We ran r2SCAN+rVV10 shifted to the HSE06 gap on C11H16N4O (P-1) and found that its n (λ = 589 nm, E at 31° to c) is 1.56, its n(589 nm) at 13° from the a axis is 1.81 and its real part of the refractive index at 589 nm with the electric field 43° off the b axis is 1.94.

We ran r2SCAN shifted to the HSE06 gap on PdTlLiF₆ (No. 102) and found that its n⊥c (λ = 589 nm) is 1.69 and its nc(589 nm) is 1.72.

We ran r2SCAN shifted to the HSE06 gap + spin-orbit coupling on CuLi₄At₅ (No. 160) and found that its n⊥c (λ = 589 nm) is 2.31 and its nc(589 nm) is 2.09.

We ran r2SCAN+rVV10 shifted to the HSE06 gap on PbTl₃I₅ (No. 19) and found that its refractive index along the a axis at 589 nm is 2.75, its index of refraction along b at a wavelength of 589 nm is 2.79 and its nc(589 nm) is 2.79.

When CuBiSrSe₃ (No. 11) is calculated with r2SCAN shifted to the HSE06 gap + spin-orbit coupling, the n(589 nm) at 16° from the a axis is 3.50, the index of refraction along b at a wavelength of 589 nm is 3.71 and the n (λ = 589 nm, E at 28° to c) is 3.77.

We ran r2SCAN+rVV10 shifted to the HSE06 gap on Ag₂IBr (No. 122) and found that its n⊥c (λ = 589 nm) is 2.19 and its nc(589 nm) is 2.20.

We ran r2SCAN+rVV10 shifted to the HSE06 gap on C₅H₁₆ClN₂O₄PPd (No. 2) and found that its index of refraction at 589 nm approximately perpendicular to the bc-plane is 1.62, its real part of the refractive index at 589 nm with the electric field 41° off the b axis is 1.67 and its n (λ = 589 nm, E at 49° to c) is 1.72.

We ran r2SCAN+U shifted to the HSE06 gap on Ce₂SCl₄ (No. 15) and found that its index of refraction along b at a wavelength of 589 nm is 1.94, its refractive index along the a axis at 589 nm is 1.97 and its RI (λ = 589 nm, ⊥ ab plane) is 2.00.

When TlCuThSe3 (Cmcm) is calculated with r2SCAN+rVV10 shifted to the HSE06 gap, the refractive index along the a axis at 589 nm is 3.18, the index of refraction along b at a wavelength of 589 nm is 2.96 and the nc(589 nm) is 3.12.

We ran r2SCAN shifted to the HSE06 gap on ScCuBaS₃ (No. 63) and found that its refractive index along the a axis at 589 nm is 2.83, its index of refraction along b at a wavelength of 589 nm is 2.65 and its nc(589 nm) is 2.84.

When RaH2SiP4O14 (P-1) is calculated with r2SCAN shifted to the HSE06 gap, the real part of the refractive index at 589 nm with the electric field 19° off the b axis is 1.59, the n (λ = 589 nm, E at 39° to c) is 1.61 and the n(589 nm) at 23° from the a axis is 1.63.

We ran r2SCAN+rVV10 shifted to the HSE06 gap on ZrNa₂Cs₂Te₄ (No. 21) and found that its refractive index along the a axis at 589 nm is 2.36, its index of refraction along b at a wavelength of 589 nm is 2.43 and its nc(589 nm) is 2.31.

When KSnCl2F (P21/m) is calculated with r2SCAN+rVV10 shifted to the HSE06 gap, the n (λ = 589 nm, E at 35° to c) is 1.86, the n(589 nm) at 18° from the a axis is 2.00 and the index of refraction along b at a wavelength of 589 nm is 2.11.

When ReNa₅N₄ (No. 59) is calculated with r2SCAN shifted to the HSE06 gap, the refractive index along the a axis at 589 nm is 2.13, the index of refraction along b at a wavelength of 589 nm is 2.18 and the nc(589 nm) is 2.08.

When Pd₂BaF₈ (No. 12) is calculated with r2SCAN shifted to the HSE06 gap, the n(589 nm) for E ⊥ bc is 1.70, the index of refraction along b at a wavelength of 589 nm is 1.81 and the nc(589 nm) is 2.41.

When V₂ScK₂RbO₈ (No. 164) is calculated with r2SCAN shifted to the HSE06 gap, the n⊥c (λ = 589 nm) is 1.90 and the nc(589 nm) is 1.96.

We ran r2SCAN+rVV10 shifted to the HSE06 gap on YbCaBr₄ (No. 12) and found that its n(589 nm) for E ⊥ bc is 1.76, its index of refraction along b at a wavelength of 589 nm is 1.85 and its nc(589 nm) is 1.86.

When Ir₂Ra₃H₁₂ (No. 164) is calculated with r2SCAN shifted to the HSE06 gap + spin-orbit coupling, the n⊥c (λ = 589 nm) is 2.03 and the nc(589 nm) is 2.02.

We ran r2SCAN+U+rVV10 shifted to the HSE06 gap on CoNaCsBr₄ (No. 11) and found that its index of refraction along b at a wavelength of 589 nm is 1.76, its n(589 nm) at 4° from the a axis is 1.76 and its refractive index n for 589 nm light polarised almost normal to the a–b plane is 1.78.

We ran r2SCAN+rVV10 shifted to the HSE06 gap on CuLi₂IBr₂ (No. 36) and found that its refractive index along the a axis at 589 nm is 1.87, its index of refraction along b at a wavelength of 589 nm is 1.89 and its nc(589 nm) is 1.91.

When Np₂NaRbBr₈ (No. 2) is calculated with r2SCAN+rVV10 shifted to the HSE06 gap, the n(589 nm) at 33° from the a axis is 1.75, the real part of the refractive index at 589 nm with the electric field 42° off the b axis is 1.82 and the n (λ = 589 nm, E at 24° to c) is 1.88.

When C₂₈H₂₀CuN₆O₈S₂ (No. 2) is calculated with r2SCAN+rVV10 shifted to the HSE06 gap, the real part of the refractive index at 589 nm with the electric field 18° off the b axis is 1.71, the n (λ = 589 nm, E at 34° to c) is 1.84 and the n(589 nm) at 49° from the a axis is 2.10.

When Zn3Ni4Sb2O12 (C2/c) is calculated with r2SCAN+U shifted to the HSE06 gap, the n (λ = 589 nm, E at 32° to c) is 2.01, the index of refraction along b at a wavelength of 589 nm is 2.03 and the n(589 nm) at 50° from the a axis is 2.05.

We ran r2SCAN+rVV10 shifted to the HSE06 gap on ZnCdSe₂ (No. 115) and found that its n⊥c (λ = 589 nm) is 2.74 and its nc(589 nm) is 2.80.

When RuCs₂Cl₂F₄ (No. 69) is calculated with r2SCAN shifted to the HSE06 gap, the refractive index along the a axis at 589 nm is 1.83, the index of refraction along b at a wavelength of 589 nm is 1.66 and the nc(589 nm) is 1.63.

We ran r2SCAN+rVV10 shifted to the HSE06 gap on wurtzite CuI (P63mc) and found that its n⊥c (λ = 589 nm) is 2.40 and its nc(589 nm) is 2.43. In experiments on CuI (cubic, F-43m), the refractive index is 2.346 (at 589 nm). In experiments on CuI (phase not stated), the refractive index is 2.346 (at 589 nm, cubic form).

We ran r2SCAN shifted to the HSE06 gap on RbKPt2O4 (Amm2) and found that its refractive index along the a axis at 589 nm is 0.04, its index of refraction along b at a wavelength of 589 nm is 1.71 and its nc(589 nm) is 2.05.

We ran r2SCAN shifted to the HSE06 gap + spin-orbit coupling on Ba2SrUO6 (P21/c) and found that its n (λ = 589 nm, E at 48° to c) is 1.95, its index of refraction along b at a wavelength of 589 nm is 1.95 and its n(589 nm) at 13° from the a axis is 1.97.

When CdCa₂P₂ (No. 36) is calculated with r2SCAN shifted to the HSE06 gap, the refractive index along the a axis at 589 nm is 3.29, the index of refraction along b at a wavelength of 589 nm is 3.46 and the nc(589 nm) is 3.31.

We ran r2SCAN shifted to the HSE06 gap + spin-orbit coupling on Al₅Sb₃Po₃ (No. 25) and found that its refractive index along the a axis at 589 nm is 3.63, its index of refraction along b at a wavelength of 589 nm is 4.06 and its nc(589 nm) is 3.89.

When SnCaO₃ (No. 140) is calculated with r2SCAN shifted to the HSE06 gap, the n⊥c (λ = 589 nm) is 1.93 and the nc(589 nm) is 1.95.

We ran r2SCAN+rVV10 shifted to the HSE06 gap on PuAc₃Cs₃S₈ (No. 166) and found that its n⊥c (λ = 589 nm) is 2.26 and its nc(589 nm) is 2.03.